vdW-DF3-opt1 gives tetragonal Ta2Si [I4/mcm] (uniaxially strained by +1.6% along [110]) a cell volume per atom of 16.1 Å^3/atom.

r2SCAN-L gives orthorhombic Ag3AlF8 [C222] a DOS within ~0.4 eV of EF of 0.518 states/eV per atom.

sX-LDA predicts that rhombohedral HfZr2S3Se3 [R3] has a theoretical bandgap energy of 1.01 eV.

HSE06 gives monoclinic Zn2Si2PSb2As [C2] (under biaxial strain of +4.5% in the (001) plane) a cell volume per atom of 25.1 Å^3/atom.

WC predicts that orthorhombic MnPb4 [Fmmm] (remark: not the ground state) has a magnetic moment of 0.00 Bohr magnetons per atom.

EAM (force field) gives tetragonal Ti5Co4Pt [P4/mmm] (remark: doubtful: it relaxed to a cell whose proportions differ from the given one's by over 8%) an elastic stiffness c44 of 88.86 GPa, a Poisson's ratio νH in the Hill approximation of 0.371, a polycrystalline P-wave velocity of 5.089 km s⁻¹, an aggregate shear-wave velocity VS of 2.307 km s⁻¹ and an elastic Debye temperature θD of 317.2 K.

r2SCAN gives Sr3Au6Zn3AlGa2 [F222] (-1% biaxial strain in the (010) plane) a cell volume per atom of 21.4 Å^3/atom.

PBEsol gives FeAu8 [I4/mmm] a DOS within ~0.2 eV of EF of 0.701 states/eV per atom, a spin polarisation in the vicinity of the Fermi level of -61.15 % and a largest local spin magnetic moment μ_spin of 3.080 μ_B.